DFT-r2SCAN gives half-Heusler ScPtSb (F$\bar{4}$3m) (remark: signs depend on the cell's orientation) a piezoelectric constant d14 of 1.5 pC/N.
DFT-r2SCAN gives ZnGaPS (R3m) (remark: signs depend on the cell's orientation) a piezoelectric constant d15 of 0.6 pC/N, a piezoelectric constant d22 of 0.2 pC/N, a piezoelectric constant d31 of 0.2 pC/N and a piezoelectric constant d33 of 0.0 pC/N.
DFT-r2SCAN predicts that YScSi$_2$O$_7$ (C2) (remark: signs depend on the cell's orientation) has a piezoelectric constant d34 of 11.1 pC/N and a piezoelectric constant d36 of -8.5 pC/N.
r2SCAN+U and HSE06 gives FeSc(AsO$_4$)$_2$ (I$\bar{4}$m2) (remark: signs depend on the cell's orientation) a piezoelectric constant d15 of 1.6 pC/N and a piezoelectric constant d31 of 1.9 pC/N.
DFT-r2SCAN predicts that Li2B3O4F3 (P212121) (remark: signs depend on the cell's orientation) has a piezoelectric constant d14 of 1.4 pC/N, a piezoelectric constant d25 of -8.0 pC/N and a piezoelectric constant d36 of -8.6 pC/N.
r2SCAN+rVV10 and r2SCAN predicts that Ba$_4$BiSbO (I4mm) (remark: signs depend on the cell's orientation) has a piezoelectric constant d15 of 7.3 pC/N, a piezoelectric constant d31 of -3.3 pC/N and a piezoelectric constant d33 of 13.4 pC/N.
DFT-r2SCAN gives CuCd$_2$InS$_4$ (I$\bar{4}$2m) (remark: signs depend on the cell's orientation) a piezoelectric constant d14 of 9.2 pC/N and a piezoelectric constant d36 of 8.9 pC/N.
DFT-r2SCAN gives LaIn(AsO$_4$)$_2$ (I$\bar{4}$) (remark: signs depend on the cell's orientation) a piezoelectric constant d14 of -6.6 pC/N, a piezoelectric constant d15 of 43.8 pC/N, a piezoelectric constant d31 of 13.2 pC/N and a piezoelectric constant d36 of -5.9 pC/N.
DFT-r2SCAN gives RbBi(SCN)$_4$ (P2$_1$2$_1$2) (remark: signs depend on the cell's orientation) a piezoelectric constant d14 of -15.4 pC/N, a piezoelectric constant d25 of -13.1 pC/N and a piezoelectric constant d36 of -3.4 pC/N.
r2SCAN and HSE06 predicts that Ca11Mn2N10 (Cm) (remark: signs depend on the cell's orientation) has a piezoelectric constant d11 of 5.2 pC/N, a piezoelectric constant d12 of 5.6 pC/N, a piezoelectric constant d13 of -2.1 pC/N, a piezoelectric constant d15 of 11.1 pC/N, a piezoelectric constant d24 of 66.3 pC/N and a piezoelectric constant d26 of 50.8 pC/N.
DFT-r2SCAN predicts that GeSi$_7$ (P$\bar{4}$3m) (remark: signs depend on the cell's orientation) has a piezoelectric constant d14 of 0.1 pC/N.
r2SCAN+U and PBEsol+U gives CuFe$_2$InSe$_4$ (I$\bar{4}$2m) (remark: signs depend on the cell's orientation) a piezoelectric constant d14 of 1.5 pC/N and a piezoelectric constant d36 of 1.6 pC/N.
r2SCAN+U and HSE06 gives MgVSiO$_5$ (P1) (remark: signs depend on the cell's orientation) a piezoelectric constant d11 of -1.5 pC/N, a piezoelectric constant d12 of 3.2 pC/N, a piezoelectric constant d13 of -3.6 pC/N, a piezoelectric constant d14 of 4.1 pC/N, a piezoelectric constant d15 of 0.3 pC/N and a piezoelectric constant d16 of 5.0 pC/N.
r2SCAN and HSE06 predicts that Cu$_2$Mg(PO$_4$)$_2$ (P1) (remark: signs depend on the cell's orientation) has a piezoelectric constant d21 of -0.9 pC/N, a piezoelectric constant d22 of 3.5 pC/N, a piezoelectric constant d23 of 1.8 pC/N, a piezoelectric constant d24 of -5.3 pC/N, a piezoelectric constant d25 of 1.2 pC/N and a piezoelectric constant d26 of 0.9 pC/N.
DFT-r2SCAN predicts that Cd5(BO3)3Cl (Cm) (remark: signs depend on the cell's orientation) has a piezoelectric constant d11 of 3.9 pC/N, a piezoelectric constant d12 of 8.0 pC/N, a piezoelectric constant d13 of -7.8 pC/N, a piezoelectric constant d15 of -4.5 pC/N, a piezoelectric constant d24 of 5.2 pC/N and a piezoelectric constant d26 of 6.9 pC/N.
r2SCAN+U and HSE06 predicts that V$_2$OF$_5$ (P1) (remark: signs depend on the cell's orientation) has a piezoelectric constant d21 of -3.5 pC/N, a piezoelectric constant d22 of -1.9 pC/N, a piezoelectric constant d23 of 0.4 pC/N, a piezoelectric constant d24 of -0.6 pC/N, a piezoelectric constant d25 of 3.5 pC/N and a piezoelectric constant d26 of -0.2 pC/N.
r2SCAN+rVV10 and r2SCAN predicts that SnGeSe4 (P-42c) (remark: signs depend on the cell's orientation) has a piezoelectric constant d14 of 1.1 pC/N and a piezoelectric constant d36 of 13.2 pC/N.
DFT-r2SCAN predicts that Li$_8$N$_2$Te (I4$_1$md) (remark: signs depend on the cell's orientation) has a piezoelectric constant d15 of 11.5 pC/N, a piezoelectric constant d31 of 0.9 pC/N and a piezoelectric constant d33 of 0.1 pC/N.
r2SCAN+rVV10 and r2SCAN predicts that Ga$_4$Sb$_3$As (P$\bar{4}$3m) (remark: signs depend on the cell's orientation) has a piezoelectric constant d14 of 5.5 pC/N.
DFT-r2SCAN gives CdZnGe$_2$P$_4$ (I$\bar{4}$) (remark: signs depend on the cell's orientation) a piezoelectric constant d14 of 0.4 pC/N, a piezoelectric constant d15 of 0.0 pC/N, a piezoelectric constant d31 of -0.2 pC/N and a piezoelectric constant d36 of -1.6 pC/N.
DFT-r2SCAN gives copper selenophosphate (Cu$_3$PSe$_4$) (Pmn2$_1$) (remark: signs depend on the cell's orientation) a piezoelectric constant d15 of -2.4 pC/N, a piezoelectric constant d24 of -0.4 pC/N, a piezoelectric constant d31 of 0.3 pC/N, a piezoelectric constant d32 of 0.7 pC/N and a piezoelectric constant d33 of -0.9 pC/N.
r2SCAN+U and HSE06 gives CrGeMoO$_6$ (P4$_2$nm) (remark: signs depend on the cell's orientation) a piezoelectric constant d15 of 2.6 pC/N, a piezoelectric constant d31 of 0.7 pC/N and a piezoelectric constant d33 of -1.2 pC/N.
r2SCAN+rVV10 and r2SCAN predicts that Sn$_2$Se$_3$S (Pm) (remark: signs depend on the cell's orientation) has a piezoelectric constant d11 of -1.0 pC/N, a piezoelectric constant d12 of 0.1 pC/N, a piezoelectric constant d13 of 0.1 pC/N, a piezoelectric constant d15 of 0.4 pC/N, a piezoelectric constant d24 of -1.9 pC/N and a piezoelectric constant d26 of -2.0 pC/N.
r2SCAN+rVV10 and r2SCAN predicts that AgMgInSe$_3$ (Cm) (remark: signs depend on the cell's orientation) has a piezoelectric constant d11 of 6.2 pC/N, a piezoelectric constant d12 of -2.4 pC/N, a piezoelectric constant d13 of -4.0 pC/N, a piezoelectric constant d15 of -3.9 pC/N, a piezoelectric constant d24 of 5.9 pC/N and a piezoelectric constant d26 of -6.4 pC/N.
r2SCAN+rVV10 and r2SCAN gives CuGa$_4$AlTe$_8$ (P$\bar{4}$2m) (remark: signs depend on the cell's orientation) a piezoelectric constant d14 of -1.1 pC/N and a piezoelectric constant d36 of -1.7 pC/N.
DFT-r2SCAN predicts that Cu$_3$PSe$_2$S$_2$ (Pmn2$_1$) (remark: signs depend on the cell's orientation) has a piezoelectric constant d15 of -2.2 pC/N, a piezoelectric constant d24 of 1.1 pC/N, a piezoelectric constant d31 of 0.3 pC/N, a piezoelectric constant d32 of 1.1 pC/N and a piezoelectric constant d33 of -1.8 pC/N.
r2SCAN+rVV10 and r2SCAN gives Zn2SnSe4 (I-42m) (remark: signs depend on the cell's orientation) a piezoelectric constant d14 of -3.6 pC/N and a piezoelectric constant d36 of -5.3 pC/N.
r2SCAN+U and HSE06 gives V$_9$S$_8$ (P1) (remark: signs depend on the cell's orientation) a piezoelectric constant d31 of -5.8 pC/N, a piezoelectric constant d32 of 0.3 pC/N, a piezoelectric constant d33 of -0.5 pC/N, a piezoelectric constant d34 of -25.5 pC/N, a piezoelectric constant d35 of 20.7 pC/N and a piezoelectric constant d36 of 7.7 pC/N.
r2SCAN+rVV10 and r2SCAN predicts that ZnGaAlTeSe$_3$ (P1) (remark: signs depend on the cell's orientation) has a piezoelectric constant d31 of 0.1 pC/N, a piezoelectric constant d32 of -0.3 pC/N, a piezoelectric constant d33 of 0.0 pC/N, a piezoelectric constant d34 of -0.4 pC/N, a piezoelectric constant d35 of -0.6 pC/N and a piezoelectric constant d36 of 2.6 pC/N.
DFT-r2SCAN predicts that YRhTe (F$\bar{4}$3m) (remark: signs depend on the cell's orientation) has a piezoelectric constant d14 of 2.4 pC/N.
DFT-r2SCAN gives BaCu$_2$GeS$_4$ (P3$_1$21) (remark: signs depend on the cell's orientation) a piezoelectric constant d11 of 1.0 pC/N and a piezoelectric constant d14 of -1.2 pC/N.
r2SCAN+rVV10 and r2SCAN gives MgHgTe2 (Pmn21) (remark: signs depend on the cell's orientation) a piezoelectric constant d15 of -4.9 pC/N, a piezoelectric constant d24 of 7.3 pC/N, a piezoelectric constant d31 of -5.4 pC/N, a piezoelectric constant d32 of 1.5 pC/N and a piezoelectric constant d33 of 4.1 pC/N.